We ran PBEsol on Zn substituting for In (Zn_In) in Fe7InN2 (Fm-3m, cubic) (1/4 substitution) and found that its substitution energy E_sub is -0.73 eV.